DFT results

## InSr2NbO6 [P4/mmm]
PBEsol results
formation energy: -2.64 eV/atom

## ordered Si0.5Ge0.5 [P21/m], -1% biaxial strain parallel to (001)
Tersoff (force field) results
lowest optical phonon at the zone centre (negative if imaginary): 126.0 cm⁻¹

## Ti3Ta3C4Si2 [P3m1], (10-10)-plane biaxial strain: +4.5%, cell clamped out of plane
SevenNet-0 (machine-learned potential) results
energy relative to the unstrained cell: 64.42 meV/atom
mean in-plane stress, positive in tension: 16.59 GPa

## BiScO3 [R3c]
LAK results
calculated band gap: 3.69 eV

## cubic SbK3
GW (G0W0 from PBE) results
calculated band gap: 1.41 eV
observed: band gap = 1.4 eV (cubic, p-type photocathode)

## cubic perovskite LaAlO3
PBEsol+D3(BJ) results
remark: doubtful
hole mass (harmonic mean over directions): 0.869 m_e

## GeSi3O8 [C2/m], +2% uniaxial strain along [001]
PET-MAD-S 1.6 (machine-learned potential) results
energy relative to the unstrained cell: 3.085 meV/atom
uniaxial stress, positive in tension: 5.848 GPa

## ZrTa [Pm-3m]
EAM (force field) results
volume: 20.2 Å³/atom

## NbWSe4 [P-6m2], +3.6% biaxial strain parallel to (0001)
LDA results
calculated band gap: 0.00 eV

## PbSbAsO6 [P312], +1% biaxial strain parallel to (0001)
PET-MAD-S 1.6 (machine-learned potential) results
volume: 13.9 Å³/atom

## RuCu3 [P-6m2]
PBEsol results
density: 10.06 g/cm³
mean distance to the nearest neighbour: 2.536 Å
lattice constant a: 2.570 Å
lattice constant c: 8.413 Å
mean distance from the Ru site to its 12 nearest neighbours: 2.598 Å

## MgSe [P63mc], +1.2% shear deformation between [11-20] and [1-100]
SCAN results
electron effective mass: 0.21 m_e